crystal	symmetry	theory	remark	magnetic moment per atom [μB/atom]
Sr2RuIO6	R-3	r2SCAN meta-GGA	the magnetic order is undecided	0.10
Al2MoBO6	Pnma	r2SCAN+U	-	0.00
Mn8Al4B8PoO24S	P-42m	r2SCAN+U	-	0.00
Nb2OS2	I4/mmm	r2SCAN+rVV10	-	0.00
HfNi3	P63/mmc	r2SCAN meta-GGA	-	0.00
MgMoO4 (magnesium molybdate)	F-43m	r2SCAN meta-GGA	-	0.00
TiSnF6	R-3	r2SCAN+U	-	0.00
Sb2SiTe5	P1	r2SCAN+rVV10	-	0.00